Crystal, Symmetry, Theory, Result
cubic Os3Ge3As4, "Im-3m, cubic", RPBE, ΔE_H (RPBE) -0.08 eV
triclinic Fe17V2O4(PO4)11, "P1, triclinic", r2SCAN+U, average volume per atom 11.7 Å³/atom